Compound, Space group, System, Method, Remark, Result, experimental value
Pd3Cu2, "R-3m, No. 166", -, EAM (force field), -, shear modulus (Hill average) 42.11 GPa; Young's modulus (Hill average) 116.5 GPa; elastic constant C11 241.5 GPa; elastic constant C12 137.8 GPa; elastic constant C13 122.0 GPa; elastic constant C33 252.6 GPa, -
Pb2Cd2SnSe5, "P1, No. 1", -, MACE-MPA-0 (machine-learned potential), -, energy relative to the C2/m order -4.933 meV/atom, -
Sn2PtSe6, "P-3m1, No. 164", -, BEEF-vdW, -, energy of formation -0.33 eV/atom, -
Au2CdSiSe2Te2, "Fmm2, No. 42", -, HSE, -, mean electron mass 0.05 m_e, -
Cs2InF5, "P4/mmm, No. 123", -0.75% (001) biaxial strain, r²SCAN, -, calculated smallest direct gap 5.883 eV, -
CoNi5Si3, "I-4m2, No. 119", same cell size and shape as CoPt5Si3, GGA-PBEsol, -, density of states within about 0.2 eV of the Fermi level 0.612 states/eV per atom; shear modulus (Hill average) 33.07 GPa; Young's modulus (Hill average) 84.93 GPa; elastic constant C11 118.6 GPa; elastic constant C12 31.26 GPa; elastic constant C13 48.33 GPa, -
MnAs, "Pnma, No. 62", -, GGA-PBEsol, -, net moment 0.80 μB/atom, MnAs (phase not stated): saturation moment per atom = 1.7 μB (extrapolated to 50 at.% As and 0 K)
SnPt4SSe9, "P3m1, No. 156", -, GFN1-xTB (tight binding), -, volume 18.4 Å³/atom, -
NbVRu3Pb2, "R3m, No. 160", -, LDA, -, density of states within about 0.2 eV of the Fermi level 0.189 states/eV per atom, -
Co5CuIn6, "Cmmm, No. 65", -, TM, -, density of states within about 0.4 eV of the Fermi level 0.601 states/eV per atom; spin polarisation near the Fermi level -15.72 %; largest spin moment on one atom 0.834 μB, -
CaSb2RuO6, R3, -3% uniaxial strain along [0001], GGA-PBEsol, -, volume 13.7 Å³/atom, -
ordered Mg0.5Hg0.5SnP2, "I-4, No. 82", -, PET-OMAD-S (machine-learned potential), -, bulk modulus 61 GPa, -
Al2TeO6, "P-31m, No. 162", -, r²SCAN, -, mean electron mass 0.35 m_e, -
ReFe2Si3, "Cmmm, No. 65", same cell size and shape as MnFe2Si3, MS-B86bl, -, calculated band gap 0.00 eV, -
ordered Ga0.75Al0.25P0.25As0.75, "Pmm2, No. 25", +3% [100] uniaxial strain, PET-OMat-S (machine-learned potential), -, "energy relative to the unstrained cell 6.452 meV/atom; uniaxial stress, positive in tension 2.951 GPa", -
CsRb2CdF5, Immm, -, LDA, -, energy of formation -2.72 eV/atom, -
Ag5Ge, "Amm2, No. 38", -, r²SCAN, -, density 9.736 g/cm³; mean distance to the nearest neighbour 2.874 Å; lattice constant a 4.743 Å; lattice constant b 2.874 Å; lattice constant c 15.31 Å; mean distance from the Ge site to its 12 nearest neighbours 2.911 Å, -
TiO, "F-43m, No. 216", -, r²SCAN, -, net moment 0.16 μB/atom, -
NbPt, "Pmma, No. 51", +2.4% [010]/[001] shear strain, r²SCAN, -, density of states within about 0.2 eV of the Fermi level 0.835 states/eV per atom; mean Fermi velocity 4.148 10⁵ m/s; energy relative to the unstrained cell 2.007 meV/atom; shear stress 1.638 GPa, -
Na2O, Fd-3m, +2% biaxial strain in the (111) plane, r²SCAN, -, "energy relative to the unstrained cell 2.065 meV/atom; mean in-plane stress, positive in tension 0.412 GPa", -
RhBiSe, P213, at 3 GPa, revTPSS, -, volume 20.3 Å³/atom, -
Ru2CuAl6, "C2/m, No. 12", at 5 gigapascals, SCAN, -, calculated band gap 0.00 eV, -
Ca4GaTaO8, "Cmmm, No. 65", -, r²SCAN, -, calculated smallest direct gap 4.249 eV, -
Pb3Cl4Br2, "P-3m1, No. 164", -, HSE, -, elastic constant C33 31.79 GPa; elastic constant C44 17.60 GPa; Poisson's ratio (Hill average) 0.368; longitudinal speed of sound in a polycrystal 2.850 km/s; transverse speed of sound in a polycrystal 1.304 km/s; elastic Debye temperature 140.1 K, -
Li2CaGeSe4, "I-42m, No. 121", -, PET-OMat-S (machine-learned potential), -, volume 23.5 Å³/atom, -
Pb3Cd3SSe5, "P3m1, No. 156", -, PET-OMat-S (machine-learned potential), without LO-TO splitting, top optical phonon 203 cm-1, -
ordered KSnAs0.5Sb0.25P0.25, "Cm, No. 8", -, GGA-PBEsol, -, hole mass (harmonic mean over directions) 0.392 m_e, -
MoNiAg2Al6, "Amm2, No. 38", -, r²SCAN, -, longest distance from Al to its first shell of neighbours 3.166 Å, -
Fe3Ni, "P2/m, No. 10", +2% [100] uniaxial strain, MEAM (force field), -, "energy relative to the unstrained cell 3.958 meV/atom; uniaxial stress, positive in tension 5.310 GPa", -
Ti2Co8Zn3InGa2, I4/mmm, -, PET-OMat-S (machine-learned potential), -, lowest optical phonon at the zone centre (negative if imaginary) 111.4 cm⁻¹, -
Fe4PtPd2Ni3, "P4mm, No. 99", -, r²SCAN, -, lowest optical phonon at the zone centre (negative if imaginary) 48.13 cm⁻¹, -
Ba2MgAgAl4, "C2/m, No. 12", -0.8% [010] uniaxial strain, HSE, -, "density of states within about 0.2 eV of the Fermi level 0.484 states/eV per atom; energy relative to the unstrained cell 0.442 meV/atom; uniaxial stress, positive in tension -0.545 GPa", -